First-principles data

Calculations on CCaO₃ (space group Pnma) with DFT (r2SCAN) yield a volumetric mass density of 2.68 g/cm^3, an E_hull (compound itself excluded from the hull) of 13 meV atom⁻¹ and an energy of cohesion of 6.06 eV atom⁻¹. In the lab, it shows a density of 2.95 g/cm³ (aragonite, from specific gravity). In the lab, CCaO3 (R-3c) shows a cohesive energy of 2850 kJ/mol, or 5.908 eV per atom (standard enthalpy of atomisation).

Calculations on KPbI3F2 (space group I4mm) with hybrid DFT (HSE06) yield a calculated minimum direct band gap of 2.34 eV.

With r2SCAN+rVV10, we obtain for Cl₂Eu₂Se (space group P3̄m1) a ΔE_f of -2.59 eV atom⁻¹.

With DFT (r2SCAN), we obtain for WNi4Os3 (space group P-6m2) a maximum atomic magnetic moment μ_max of 0.51 μB, a μ_0M_s of 0.23 T, an absolute value of the spin polarization at E_F of 50 % and a magnetic energy difference ΔE = E_other − E_FM (lowest-energy other order) of 8 meV per magnetic atom.

Calculations on FNSr₂ (space group R3̄m) with DFT (r2SCAN) yield a V/N of 18.8 Å^3/atom.

With PBEsol+DMFT at 600 K, we obtain for FeI₂ (space group C2/m) (double counting: following, kelvin: 600) a relative spectral weight of the magnetic ions at the poorer edge of that gap of 85 %.

With DFT (r2SCAN), we obtain for Cs2Li2HfTe4 (space group C222) a V/N of 38.6 Å^3/atom.

Calculations on BaF₆Ni₂ (space group Fm3̄m) with r2SCAN linear response, Monte Carlo yield an AFM transition temperature T_N from linear-response J_ij of 301 K.

Calculations on AlNaO₈Si₃ (space group P4̄) with DFT (r2SCAN) yield a volumetric mass density of 2.41 g/cm^3, an E_hull (compound itself excluded from the hull) of 33 meV atom⁻¹ and an energy of cohesion of 6.17 eV atom⁻¹. In the lab, AlNaO8Si3 (albite, P-1) shows a density of 2630 kg/m³ (298 K).

With DFT-PBEsol, we obtain for CoRhBe2 (space group Fm-3m) a ΔE_f of -0.45 eV atom⁻¹.

With r2SCANh, we obtain for HLu₃O₁₀Ta₂ (space group Cc) a ΔE_f of -3.33 eV atom⁻¹.

Calculations on IO₃RbSb₂ (space group R3m) with DFT (r2SCAN) yield a net magnetization of 0.00 μB/atom.